Crystal & Symmetry & Method & Result \\
\hline
intermetallic CuZnGa$_{3}$ & C2/m & DFT-r2SCAN & colour CIELAB (L*) 91; colour CIELAB (a*) 0.00; colour CIELAB (b*) -2; colour CIELAB (C*) 2 \\
intermetallic Sc$_{2}$MgZn$_{16}$ & R3m & DFT-r2SCAN & shear modulus 56.0 GPa; Young's modulus 140 GPa; Poisson ratio 0.25; density 6.68 g/cm³; hydrostatic bulk modulus 93.6 GPa; universal anisotropy index 0.06 \\
intermetallic Sr$_{2}$Zn$_{4}$In$_{3}$Ga & P$\bar{4}$m2 & DFT-r2SCAN & mean Bader charge (Sr) 1.38 e; mean Bader charge (Zn) -0.32 e; mean Bader charge (In) -0.38 e; mean Bader charge (Ga) -0.35 e \\
Ca4SnSb & P4/mmm & DFT-r2SCAN & absorption of a small sphere in water (400 to 700 nm) 9.7 μm²/μm³; absorption of a small sphere in water (700 to 1350 nm) 3.1 μm²/μm³ \\